crystal	space group	case	method	remark	result
one Ca atom on free-standing monolayer h-BN with a four-atom hole (one N and its three neighbours) whose 6 rim atoms are replaced by O	-	where it lands	r2SCAN+rVV10	this method missed its lab check	distance from the sheet's mid-plane 0.00 Å
AgTi₂	I4/mmm	structure optimized with r2SCAN	PBEsol	-	⟨vF⟩ 4.27 ×10⁵ m/s
zinc and silicon co-doped zinc blende AlN, 12.5 at.% Zn and 12.5 at.% Si on the cation sublattice	-	cell and ions relaxed to zero stress, single Al₃₆Zn₆Si₆N₄₈ SQS cell	PBEsol	not checked against measurements	E − Ewz -13.8 meV per formula unit
amorphous In-Ga oxide (In:Ga = 1:2)	-	Ga atom (bonded to 5 O; 3.08 Å from the defect) at an O vacancy holding one H (charge -1; as H on metal; the missing O was bonded to 2 In and 1 Ga; nearest metals Ga at 1.5 Å, In at 2.0 Å, In at 2.4 Å, Ga at 3.0 Å and Ga at 3.4 Å)	r2SCAN	not checked against measurements; a learned potential made the glass; metals trap two of the electrons, and in HSE06 such forms are almost never as stable as charge +1; without the cell's charged background, about 0.2 eV higher per unit of positive charge; with the core hole its sign may differ	initial-state ΔBE(Ga 1s) vs. the Ga mean in the defect-free film 0.14 eV; initial-state Ga 1s core-level binding energy shift relative to the same atom in the defect-free structure -0.02 eV
polar Pca2₁ HfO₂ containing Mg on 3.12% of cation sites together with compensating O-site vacancies on 1.56% of O sites	-	0 GPa, Hf₃₁MgO₆₃ quasirandom supercell, single configuration, single domain, 1-axis on the long axis, 3-axis on the polarization vector as defined from cubic fluorite	PBEsol	not checked against measurements	elastic stiffness coefficient c44 (Voigt notation) 85 GPa; elastic stiffness coefficient c55 (Voigt notation) 83 GPa; elastic stiffness coefficient c66 (Voigt notation) 122 GPa
otherwise H-covered Si(001)-2×1	-	band of the rock of SiH2 bonded to two Si (one mode per cell) at the reacting site before the step Cl* + H* → HCl(g) (with both atoms from the first of two neighbouring top atoms that aren't dimerised (SiH-Cl and SiH-H); each site atom also has an outer H), 2.4 nm² cell	PBEsol	less sure, as it couples to atoms that were held	band position (harmonic approximation) 364 cm⁻¹
gas-phase reaction CH3CH2SH + Si(OCH3)(OSiH3)3 → Si(OH)(OSiH3)3 + CH3CH2SCH3	-	second reactant: a molecular model of a methoxy group; surface modeled: silica	transition-state theory with Eckart tunneling on r2SCAN-D4//ωB97X-D3(BJ)	not checked against measurements	log₁₀ of the rate coefficient in cm³ molecule⁻¹ s⁻¹ at 100 °C in the high-pressure limit -50.7; log₁₀ of the rate coefficient in cm³ molecule⁻¹ s⁻¹ at 200 °C in the high-pressure limit -43.4; log₁₀ of the rate coefficient in cm³ molecule⁻¹ s⁻¹ at 300 °C in the high-pressure limit -38.6; log₁₀ of the rate coefficient in cm³ molecule⁻¹ s⁻¹ at 400 °C in the high-pressure limit -35.2
Be-doped wurtzite AlN with 6.25% cation substitution and compensating N vacancies on 2.08% of N sites	-	cell and ions relaxed to zero stress, single Al₄₅Be₃N₄₇ SQS cell	r2SCAN+rVV10	-	Al effective coordination number 3.9; average bond distance of Al to its bonded neighbors 1.883 Å; Be effective coordination number 3.5; average bond distance of Be to its bonded neighbors 1.773 Å; N effective coordination number 4.0; average bond distance of N to its bonded neighbors 1.876 Å
single Zn-for-Al substitution in the surface plane of Al₃Sc(111) with mixed Al/Sc termination	-	-	BEEF-vdW on rescaled rev-vdW-DF2 geometries	the same calculation in rev-vdW-DF2 missed its lab check on pure metals	substitution energy of Zn for Al relative to bulk Zn and bulk Al 0.25 eV; segregation energy relative to the equivalent site 4.9 Å below the surface (negative if this site is favored) 0.08 eV
amorphous In-Zn oxide (In:Zn = 2:1)	-	In atom (bonded to 5 O; 3.84 Å from the defect) at interstitial H (charge -1; as H on metal; nearest metals In at 1.9 Å, In at 2.1 Å, In at 3.6 Å, In at 3.7 Å and In at 3.8 Å)	r2SCAN	not checked against measurements; a learned potential made the glass; usually not the lowest form at this charge; without the cell's charged background, about 0.2 eV higher per unit of positive charge; with the core hole its sign may differ	initial-state ΔBE(In 1s) vs. the In mean in the defect-free film -0.56 eV; initial-state In 1s core-level binding energy shift relative to the same atom in the defect-free structure -0.04 eV
F on O's site in amorphous Ga2O3	-	at an O site originally bonded to Ga at 1.86 Å, Ga at 1.94 Å, Ga at 2.05 Å, Ga at 2.08 Å, Fermi level at the conduction band minimum, against ½F2 and ½O2	HSE06	a learned potential made the glass; not checked against measurements; one site in one model; the ion has left its site, so it's more like an interstitial near a neutral vacancy	ΔEf (charge -1) 0.42 eV
oxygen vacancy with incorporated hydrogen near the interface of amorphous SiO₂ on amorphous InGaZnO₄, model 2	-	d_int = 1.7 Å (in a-SiO₂, from interface #1)	r2SCAN	one site in one model; a metastable level in HSE06; the passivant doesn't stay bonded at the defect; a nearby site is lower; a lower state of another sort isn't counted; includes a wider rearrangement of the stack; the same calculation in HSE06 missed its lab check	Et − Ev (+2/+1), a-InGaZnO₄ 1.49 eV
amorphous InGaZnO₄ with an O vacancy, quenched at a rate of 270 K/ps	-	168-atom supercell, sample 5	HSE06 (relaxed in HSE06) + transition-state theory with r2SCAN prefactors	a learned potential made the glass; not checked against measurements; corrected for the glass's own relaxation; a lower path may be missing	Ea(D) of the defect (q = +2, 100–400 °C) 0.96 eV; base-10 logarithm of the diffusivity prefactor D0 in cm²/s in the +2 charge state, 100–400 °C -2.8
B₆Ni₁₂Sr	R-3m	structure optimized with r2SCAN	HSE06 + Boltzmann transport with a constant mean free path	the same calculation in r2SCAN missed its lab check	weak-field ordinary Hall coefficient at 295 K with the magnetic field along the a axis -1.90 ×10⁻¹⁰ m³/C; 295 K low-field ordinary Hall coefficient (B along c, electrons negative, holes positive) -1.98 ×10⁻¹⁰ m³/C; direction-averaged ordinary low-field Hall coefficient RH at 295 K (negative for electrons) -1.93 ×10⁻¹⁰ m³/C
reaction Ni(CH2CHCH2)2(g) + 2 SiH3CH3(g) → NiSi2(s) + 2 CH3CHCH2(g) + H2(g) + 2 CH4(g)	-	-	ωB97M-V with measured sublimation enthalpies and rev-vdW-DF2's formation energy of the solid	this method missed its lab check	ΔH_rxn(298 K) -4.00 eV
TiO₂:Al (rutile, 2 Al_Ti + 1 V_O in 12 f.u.)	-	lowest arrangement found, stress-free, space group Pm, the ideal rutile cell's axes a ≤ b, single domain at 0 K and fixed strain	r2SCAN+rVV10 with PBEsol's Born charges and ε∞	this method missed its lab check; seems to include a switch that may be irreversible; the cell is polar, so this may be a frozen ferroelectric's response; undoped rutile TiO2 comes out much too soft	ΔD/(ε0 ΔE) along c between E = ±1 MV/cm 231; field-induced polarization at 1 MV/cm along c (stiffer field polarity) 13.42 μC cm⁻²; U_stored (1 MV/cm, E ∥ c, stiffer polarity) 5.71 J/cm³; ΔPc at 1 MV/cm (E ∥ c, softer sense) 27.32 μC cm⁻²; volumetric energy density stored on charging to 1 MV/cm along c with the softer bias polarity 5.79 J/cm³
a-HfO₂ slab with 6.7 surface OH per nm²	-	reaction [C4H10N]* + Hf(NMe2)4 → NMe2* + [C4H10N]Hf(NMe2)3 (Hf(NMe2)4 = tetrakis(dimethylamido)hafnium) at a full inhibitor layer of butylamine (bound by BuNH2 + OH* → C4H10N* + H2O; 4.2 per nm²), less one molecule per cell,, surface cell area 1.19 nm²	ωB97M-V//r2SCAN+rVV10	not checked against measurements; in the adsorbed product the ligand only bridges to the surface; one patch of a glass that a learned potential made	reaction energy with the products still adsorbed, referenced to the separated reactants -0.97 eV
anatase (O₂Ti)	-	Mn_Ti center, global-minimum configuration found for each charge state	r2SCAN	one charge would lose its carrier to a band; not checked against measurements	(1-/2-) defect level above the top of the valence band 2.63 eV; linear pressure coefficient of ε(-1/-2) − E_VBM 31 meV/GPa; pressure coefficient of EC − ε(-1/-2) -35 meV/GPa
amorphous Al2O3 with 7.2 OH per nm²	-	C atom (bonded to 3 H and Si) of intact adsorbed SiMeCl3, coverage 0.90 per nm²	HSE06 ΔSCF on r2SCAN+rVV10 geometries	not checked against measurements; one small patch, and a learned potential made the glass; the surface is metastable, as it has a lower form; at best metastable, as a reacted form is lower; a bond of the surface opens	core-level C 1s binding-energy shift (relative to C bonded to 3 H and Si in gaseous SiMeCl3) -1.77 eV
boron-doped wurtzite Ga₀.₇₅Sc₀.₂₅N (12.5% of cation sites)	-	cell and ions relaxed to zero stress, single Ga₃₀Sc₁₂B₆N₄₈ SQS cell	r2SCAN+rVV10	-	N effective coordination number 3.0; average bond distance of N to its bonded neighbors 1.837 Å
monoclinic ZrO2	P21/c	Mg on Zr's site, charge -2, no free-carrier scattering, 1e20 defects/cm³	r2SCAN + T-matrix and Boltzmann transport	this method missed its lab check on dopants that give free carriers; the defect's scattering is probably a little low; the host's anharmonic force constants fit less well than usual	average phonon-defect scattering rate at 1.5 THz 4.3 ns⁻¹; average phonon-defect scattering rate at 2 THz 15 ns⁻¹; average phonon-defect scattering rate at 3 THz 73 ns⁻¹; average phonon-defect scattering rate at 4 THz 78 ns⁻¹; average phonon-defect scattering rate at 6 THz 100 ns⁻¹; average phonon-defect scattering rate at 8 THz 97 ns⁻¹
4H-CSi	-	B_C-F_C associate, 4H polytype, charge state +1, S = 1/2, both on quasi-cubic C sites, approximately C1 symmetry	HSE06	this charge is never the stable one	sum of B atomic spin populations 0.01 electrons; sum of C atomic spin populations 0.20 electrons; sum of F atomic spin populations 0.12 electrons; sum of Si atomic spin populations 0.67 electrons
H₂S on α-SiO₂(0001) (quartz) with 9.7 F/nm²	-	undissociated, 0.70 molecules/nm²	r2SCAN+rVV10	not checked against measurements	ΔE_ads (negative means binding) -0.23 eV
gaseous Ru(C7H7O)(C5H5) (C7H7O has SMILES CC([O-])=C1C=CC=C1)	-	from the crystal with space group P21/c, 4 formula units per primitive cell	rev-vdW-DF2	-	dipole moment μ 3.69 D; mean Ru-C bond length 2.184 Å
non-crystalline In–Ga–Zn oxide with [In]:[Ga]:[Zn] = 5:1:6	-	O atom (of those within 4 Å) whose 1s level changes most at an O vacancy holding two H (charge 0)	r2SCAN ΔSCF	not checked against measurements; a learned potential made the glass; some sites include a lasting rearrangement of the glass	avg. ΔBE(O 1s) (4 sites, vs. mean O BE of the defect-free film) -0.23 eV; Eb(O 1s, lowest of 4 sites) − Eb(O 1s, defect-free film mean) -0.47 eV; Eb(O 1s, highest of 4 sites) − Eb(O 1s, defect-free film mean) 0.03 eV; 1σ spread of the O 1s core-level binding-energy shift over 4 sites 0.24 eV
electron-impact cracking of SiCl₃Br gas to SiCl₂Br⁺ + Cl + 2e⁻	-	-	CCSD(T)//ωB97X-D3(BJ)	not checked against measurements	reaction threshold energy from thermochemistry at 0 K 12.36 eV
the reaction RuF* → Ru* + F* on Al-terminated RuAl(100)	-	-	r2SCAN+rVV10//rev-vdW-DF2	the same calculation in rev-vdW-DF2 missed its lab check; an earlier saddle may be higher	reaction barrier measured from the adsorbed reactant 0.05 eV
the aqueous cleavage of the In-O bond of In(OH)2(H2O)-OZn(OH)(H2O)2 (a cluster model of an oxide of In, Ga, Zn or Sn, such as IGZO or ITO) by HF with H3O⁺	-	3 further explicit waters, etchant at 1 mol/L, its parts already together, a path on which the metal first binds the new group	LC-ωPBE-D3(BJ)/SMD//B3LYP-D4	this method missed its lab check; in ωB97M-V/SMD it lies below a neighboring minimum, so is no barrier from that side; includes the metal's uptake of water; the metal may hold too few waters; forms with a further bridge, which can be much lower, were left out	G(TS3, In-O breaking) − ΣG(isolated reactants) at 25 °C -65.3 kJ/mol
gallium-doped wurtzite AlN (50% of cation sites)	-	zero external stress, single Al₂₄Ga₂₄N₄₈ SQS cell, lowest-lying free (unconstrained) switching path found, 48-f.u. cell	r2SCAN+rVV10	-	volume per cation at the transition state 22.16 Å^3; transition-state c/a ratio 1.636; calculated band gap Eg (at the transition state) 3.21 eV
tetragonal (P42/nmc) ZrO₂ co-doped with La on 6.25% and Ti on 3.12% of the cation sites, with compensating vacancies on 1.56% of the O sites	-	cell and ions relaxed to zero stress, single Zr₂₉La₂TiO₆₃ SQS cell	HSE06	not checked against measurements; the tetragonal cell is distorted, and is tetragonal only on average	shortest lattice parameter of the pseudocubic cell 5.114 Å; pseudocubic lattice parameter bpc, with apc ≤ bpc ≤ cpc 5.122 Å; maximum pseudocubic lattice parameter 5.205 Å
WCl5 adsorbed on β-Si3N4(0001) with 6.0 NH2 and 6.0 NH per nm²	-	coverage 0.67 per nm², intact	ωB97M-V//r2SCAN+rVV10	not checked against measurements	ΔE_ads (negative means binding) -1.64 eV
W-for-Si substitution at the (112)[1-10] symmetric tilt grain boundary in MoSi₂ with the C11b structure	-	Γ = 1/0.82 atoms/nm²	PBEsol	not checked against measurements	Rice-Wang change in work of separation per solute atom, solute left in its as-cleaved position (negative if embrittling) 0.26 eV